Simulation summary

gaseous SbMe2(iPr), name: isopropyldimethylantimony by ωB97X-D3(BJ) => shortest Sb-C distance (center to ligand) 2.142 Å, longest Sb-C distance (center to ligand) 2.155 Å, smallest C-Sb-C angle 94 degrees, largest C-Sb-C angle 95 degrees